| crystal | system | theory | remark | ¹⁷⁷Hf principal hyperfine coupling constant (smallest in magnitude) [MHz] | hafnium-177 hyperfine interaction tensor eigenvalue with the middle absolute value [MHz] | ¹⁷⁷Hf A-tensor eigenvalue of largest magnitude [MHz] |
|---|---|---|---|---|---|---|
| baddeleyite-type HfO₂ | lutetium-on-hafnium substitution (LuHf), charge 0, spin 1/2, about C1 symmetry, nucleus: Hf with 7 O at 2.04 to 2.20 Å, 2.11 Å from the atom with the most spin | HSE06 | a lower, rearranged state exists; the isotropic part lacks core polarization | -18.5 | -19.8 | -21.5 |